Crystal, Case, Theory, Remark, Net Cu growth per cycle (200 °C) [atoms/nm²]
AB thermal ALD cycle for Cu on Cu(111) with A = Cu(P(CH3)3)(acac) and B = N2H4, "doses: 10 Pa for 2 s then 100 Pa for 10 s, with 5 s purges, acac: acetylacetonate", a mean-field microkinetic model on r²SCAN+rVV10//rev-vdW-DF2 (worse than guessing on published processes), "this model missed its lab check; the model has no sink for the precursor's carbon, so any that stays limits growth; no growth of Cu; that may be false, as this functional puts deposition too far uphill; a gap in growth may be false, as a full layer can jam in the model", 0.00